r²SCAN + defect scattering theory predicts that yttrium monosilicide (Cmcm, orthorhombic) (remark: not checked against measurements; this defect holds the excess only below a site fraction of about 2e-10 at 400 °C) has a vacancy resistivity per at.% of Si in excess of stoichiometry, dilute limit, for vacant Y sites of 114 μΩ·cm.